## cristobalite-like GeSe2 (I-42d), Au interstitial defect
r2SCAN+rVV10 results
dNN(Au–Se) at q = +1: 2.58 Å